Simulation summary

When Fe2AlB2 [P4/mbm] is calculated with r²SCAN, the volumetric mass density is 6.02 g/cc, the decomposition energy ΔE_d (compound minus competing phases) is -57 meV atom⁻¹, the cohesive energy E_c is 5.37 eV/atom and the N(E_F) is 0.11 per eV per atom. We ran PBEsol on Cu3S2 [R-3m] and found that its volumetric mass density is 5.60 g/cc, its decomposition energy ΔE_d (compound minus competing phases) is 32 meV atom⁻¹ and its N(E_F) is 0.54 per eV per atom. We ran r²SCAN on a (111)-oriented surface of full-Heusler Fe2MnSi and found that its surface energy per unit area is 2.40 J m⁻². When the (0001) surface of PdHf8C4Br8 [P3m1] is calculated with the study of adsorption in HSE06 (starting from r2SCAN's structures), the hydrogen adsorption energy calculated with the HSE06 hybrid functional is 0.64 eV. We ran r²SCAN on a (0001)-oriented surface of Re3B4 [P63/mmc] and found that its surface energy per unit area is 2.89 J m⁻². We ran r2SCANh on SnAs [Pbam] and found that its average volume per atom is 33.8 A^3/atom. We ran r²SCAN on CoBe [Pm-3m] and found that its site magnetic moment (max.) is 0.51 Bohr magnetons, its μ_0M_s is 0.31 T, its magnitude of the spin polarization at the Fermi level is 64 % and its energy gain of the FM state over the most stable alternative spin configuration is 13 meV per magnetic atom. We ran r2SCAN+rVV10 on CsGe8Nb32Te32 [P4/m] and found that its K_0 is 25 GPa. We ran r²SCAN on NbB3O7 [Cmm2] and found that its volumetric mass density is 4.01 g/cc, its decomposition energy ΔE_d (compound minus competing phases) is 145 meV atom⁻¹ and its cohesive energy E_c is 6.62 eV/atom. When Rh2Pd6ZnIn7 [P4/mmm] is calculated with r2SCAN+rVV10, the average volume per atom is 16.5 A^3/atom. We ran r2SCAN+D4 on Hf2GeTe2 [Pnma] and found that its shear elastic modulus is 41 GPa and its Young modulus is 105 GPa. We ran r²SCAN on Mn10B4AsP [I422] and found that its magnetization M is 1.34 μB per atom. We ran HSE06 on Mg10Ni5Sc4O21 [C2/m] and found that its ΔH_f is -2.67 eV/atom. We ran r²SCAN on the (10-1) surface of AgCu2VO4 [C2/c] and found that its surface energy per unit area is 0.40 J m⁻². We ran PBEsol on ThTaN3 [Pmn21] and found that its average volume per atom is 12.9 A^3/atom. We ran r²SCAN on the (111) surface of NiPt5GaAl [P4/mmm] and found that its surface energy per unit area is 1.87 J m⁻².